DD-PBE0 on HSE06 geometries gives the gallium vacancy neighboring a substitutional oxygen impurity at the nitrogen site (V_Ga–O_N) in α-gallium(III) nitride (charge +1, spin 3/2, about Cs symmetry, nucleus: Ga with 4 N at 1.93 to 1.94 Å, 1.93 Å from the atom with the most spin, mean of 2 alike, the higher in isotropic coupling's size of 2 such) (remark: a state with opposed spins is lower; the ground state is unsure) a nuclear quadrupole coupling constant (NQCC) of gallium-69 of 10.9 MHz and a local spin population from Voronoi analysis of -0.004 electrons.